Computed values

According to r2SCAN meta-GGA, an isolated [100] nanowire with a diameter of 0.64 nm, made of Rh (Fm3̄m, #225) (9-atom repeat unit, axial transport at 300 K) (remark: not checked against measurements; magnetic here, unlike the bulk, perhaps spuriously; functionals differ widely on its moments) has a G_ball of 6.73 G₀, an area-specific ballistic conductance G_bal/A of 1.60 ×10¹⁵ S/m², a specific ballistic conductance (G/A) divided by its bulk value of 0.674, an electrical conductivity normalized to the bulk value for the same constant relaxation time of 0.383 and a majority-spin fraction of the ballistic conductance of 49 %.
At the rev-vdW-DF2 on r²SCAN+rVV10 geometries level, one H2O molecule in OSG (SiCOH) with a Si-CH₂-Si to Si-O-Si ratio of 1:3 (Si₃₂C₁₆O₄₈H₃₂ cell) (bottleneck of a single cell, ring of 9 Si + 3 C + 6 O, center 0.74 Å from nearest unperturbed host atom, min. contact H–H 1.85 Å) (remark: not checked against measurements; the glass is a bond-switching model) shows a permeation barrier (highest point on the lowest-barrier path through the glass, relative to the free gas) of 0.45 eV and a diffusion barrier (highest point on the lowest-barrier path through the glass, relative to the lowest-energy site) of 0.96 eV.
According to rev-vdW-DF2, the surface reaction CH₂CCH_ads → CH₂C_ads + CH_ads over Co(0001) (remark: not checked against measurements) has an energy of reaction with all species adsorbed separately of 0.31 eV.
At the HSE06 on r²SCAN geometries level, a Zn atom (bonded to 5 O; 3.67 Å from the defect) at an O vacancy holding one H (charge +1; as H on metal; the missing O was bonded to 1 In, 1 Ga and 2 Zn; nearest metals Zn at 1.9 Å, Zn at 2.0 Å, Ga at 2.9 Å, Ga at 3.0 Å and In at 3.7 Å) in a-InGaZnO (In:Ga:Zn = 4:2:3) (remark: such values missed their lab check; a learned potential made the glass; includes a lasting rearrangement of the glass) shows an electric quadrupole interaction constant C_Q(⁶⁷Zn) of -6.4 MHz.